AgCl6CsSn (P312) by r²SCAN+rVV10 shifted to the HSE06 gap → onset of direct absorption at 1 per μm 3.55 eV, calculated onset above band gap 0.25 eV, onset of direct absorption at 10 per μm 5.22 eV, direct absorption at 589 nm 0.00 per μm, efficiency of an ideal solar cell 0.5 μm thick by direct absorption 0.6 %
CaVF6 (P-1) by r²SCAN+U shifted to the HSE06 gap → onset of direct absorption at 1 per μm 3.39 eV, calculated onset above band gap 0.06 eV, onset of direct absorption at 10 per μm 6.42 eV, direct absorption at 589 nm 0.00 per μm, efficiency of an ideal solar cell 0.5 μm thick by direct absorption 0.7 %
AlCsO8Se2 (C2/m) by r²SCAN shifted to the HSE06 gap → onset of direct absorption at 1 per μm 6.15 eV, calculated onset above band gap 0.54 eV, onset of direct absorption at 10 per μm 6.98 eV, direct absorption at 589 nm 0.00 per μm, efficiency of an ideal solar cell 0.5 μm thick by direct absorption 0.0 %
F7NbPb (P21/m) by r²SCAN shifted to the HSE06 gap → onset of direct absorption at 1 per μm 6.01 eV, calculated onset above band gap 0.16 eV, onset of direct absorption at 10 per μm 6.19 eV, direct absorption at 589 nm 0.00 per μm, efficiency of an ideal solar cell 0.5 μm thick by direct absorption 0.0 %
Na2O6PaU (P21/c) by r²SCAN shifted to the HSE06 gap → onset of direct absorption at 1 per μm 4.00 eV, calculated onset above band gap 0.11 eV, onset of direct absorption at 10 per μm 6.07 eV, direct absorption at 589 nm 0.00 per μm, efficiency of an ideal solar cell 0.5 μm thick by direct absorption 0.0 %
Na3LaAc2S6 (C2/m) by r²SCAN+rVV10 shifted to the HSE06 gap → onset of direct absorption at 1 per μm 3.85 eV, calculated onset above band gap 0.35 eV, onset of direct absorption at 10 per μm 3.94 eV, direct absorption at 589 nm 0.00 per μm, efficiency of an ideal solar cell 0.5 μm thick by direct absorption 0.2 %
C18H6Mn3O12 (P21/c) by r²SCAN+rVV10 shifted to the HSE06 gap → onset of direct absorption at 1 per μm 3.13 eV, calculated onset above band gap 0.04 eV, onset of direct absorption at 10 per μm 4.66 eV, direct absorption at 589 nm 0.00 per μm, efficiency of an ideal solar cell 0.5 μm thick by direct absorption 1.6 %
wurtzite ammonium fluoride by r²SCAN+rVV10 shifted to the HSE06 gap → onset of direct absorption at 1 per μm 8.31 eV, calculated onset above band gap 0.47 eV, onset of direct absorption at 10 per μm 8.63 eV, direct absorption at 589 nm 0.00 per μm, efficiency of an ideal solar cell 0.5 μm thick by direct absorption 0.0 %
Na2O6SiU (I41/acd) by r²SCAN shifted to the HSE06 gap → onset of direct absorption at 1 per μm 4.45 eV, calculated onset above band gap 0.38 eV, onset of direct absorption at 10 per μm 4.80 eV, direct absorption at 589 nm 0.00 per μm, efficiency of an ideal solar cell 0.5 μm thick by direct absorption 0.0 %
Ba2O24Ti11 (P1) by r²SCAN shifted to the HSE06 gap → onset of direct absorption at 1 per μm 4.41 eV, calculated onset above band gap 0.05 eV, onset of direct absorption at 10 per μm 4.69 eV, direct absorption at 589 nm 0.00 per μm, efficiency of an ideal solar cell 0.5 μm thick by direct absorption 0.0 %
strontium hexaferrite (SrFe12O19) by r²SCAN+U shifted to the HSE06 gap → onset of direct absorption at 1 per μm 3.07 eV, calculated onset above band gap 0.42 eV, onset of direct absorption at 10 per μm 3.31 eV, direct absorption at 589 nm 0.00 per μm, efficiency of an ideal solar cell 0.5 μm thick by direct absorption 3.3 %
AlLaO6U (P-31c) by r²SCAN shifted to the HSE06 gap → onset of direct absorption at 1 per μm 3.97 eV, calculated onset above band gap 0.23 eV, onset of direct absorption at 10 per μm 4.69 eV, direct absorption at 589 nm 0.00 per μm, efficiency of an ideal solar cell 0.5 μm thick by direct absorption 0.1 %
Mg3Se2S (Cc) by r²SCAN+rVV10 shifted to the HSE06 gap → onset of direct absorption at 1 per μm 3.90 eV, calculated onset above band gap 0.05 eV, onset of direct absorption at 10 per μm 4.90 eV, direct absorption at 589 nm 0.00 per μm, efficiency of an ideal solar cell 0.5 μm thick by direct absorption 0.1 %
AcAmO7Zr2 (Imma) by r²SCAN shifted to the HSE06 gap → onset of direct absorption at 1 per μm 3.36 eV, calculated onset above band gap 0.15 eV, onset of direct absorption at 10 per μm 3.40 eV, direct absorption at 589 nm 0.00 per μm, efficiency of an ideal solar cell 0.5 μm thick by direct absorption 1.4 %
V2O3F3 (C2) by r²SCAN+U shifted to the HSE06 gap → onset of direct absorption at 1 per μm 2.91 eV, calculated onset above band gap 0.13 eV, onset of direct absorption at 10 per μm 3.70 eV, direct absorption at 589 nm 0.00 per μm, efficiency of an ideal solar cell 0.5 μm thick by direct absorption 5.1 %
NiO6PtY2 (P21/c) by r²SCAN+U shifted to the HSE06 gap → onset of direct absorption at 1 per μm 3.84 eV, calculated onset above band gap 0.35 eV, onset of direct absorption at 10 per μm 4.23 eV, direct absorption at 589 nm 0.00 per μm, efficiency of an ideal solar cell 0.5 μm thick by direct absorption 0.2 %
RbNa2InBr6 (R3) by r²SCAN+rVV10 shifted to the HSE06 gap → onset of direct absorption at 1 per μm 4.02 eV, calculated onset above band gap 0.07 eV, onset of direct absorption at 10 per μm 4.26 eV, direct absorption at 589 nm 0.00 per μm, efficiency of an ideal solar cell 0.5 μm thick by direct absorption 0.0 %
B2FrO6Pa (Pmn21) by r²SCAN shifted to the HSE06 gap → onset of direct absorption at 1 per μm 5.73 eV, calculated onset above band gap 0.52 eV, onset of direct absorption at 10 per μm 5.88 eV, direct absorption at 589 nm 0.00 per μm, efficiency of an ideal solar cell 0.5 μm thick by direct absorption 0.0 %
B7Co3IO13 (R3c) by r²SCAN+U shifted to the HSE06 gap → onset of direct absorption at 1 per μm 4.52 eV, calculated onset above band gap 0.04 eV, onset of direct absorption at 10 per μm 4.67 eV, direct absorption at 589 nm 0.00 per μm, efficiency of an ideal solar cell 0.5 μm thick by direct absorption 0.0 %
F5ORb2TlZr (I4mm) by r²SCAN shifted to the HSE06 gap → onset of direct absorption at 1 per μm 5.32 eV, calculated onset above band gap 0.08 eV, onset of direct absorption at 10 per μm 5.66 eV, direct absorption at 589 nm 0.00 per μm, efficiency of an ideal solar cell 0.5 μm thick by direct absorption 0.0 %
Br8LaPb2Tl (P2/m) by r²SCAN+rVV10 shifted to the HSE06 gap → onset of direct absorption at 1 per μm 3.84 eV, calculated onset above band gap 0.39 eV, onset of direct absorption at 10 per μm 4.27 eV, direct absorption at 589 nm 0.00 per μm, efficiency of an ideal solar cell 0.5 μm thick by direct absorption 0.2 %
K2NbF7 (P21/c) by r²SCAN shifted to the HSE06 gap → onset of direct absorption at 1 per μm 6.96 eV, calculated onset above band gap 0.01 eV, onset of direct absorption at 10 per μm 7.53 eV, direct absorption at 589 nm 0.00 per μm, efficiency of an ideal solar cell 0.5 μm thick by direct absorption 0.0 %
Cs4O8P2Pd (P-1) by r²SCAN shifted to the HSE06 gap → onset of direct absorption at 1 per μm 4.99 eV, calculated onset above band gap 1.03 eV, onset of direct absorption at 10 per μm 5.54 eV, direct absorption at 589 nm 0.00 per μm, efficiency of an ideal solar cell 0.5 μm thick by direct absorption 0.0 %
ternesite (calcium sulfosilicate) by r²SCAN shifted to the HSE06 gap → onset of direct absorption at 1 per μm 7.02 eV, calculated onset above band gap 0.82 eV, onset of direct absorption at 10 per μm 8.00 eV, direct absorption at 589 nm 0.00 per μm, efficiency of an ideal solar cell 0.5 μm thick by direct absorption 0.0 %